DFT results

Formula; Method; Shortest bond from adsorbate Sc to surface Si [Å]; Shortest bond from adsorbate Sc to surface Sc [Å]; Shortest bond from adsorbate I to surface Sc [Å]; Longest Sc-I bond length within the adsorbate [Å]
ScI3 adsorbed on Sc/Si-terminated ScSi(010) (axes c < a < b); rev-vdW-DF2; 2.64; 3.27; 2.94; 2.81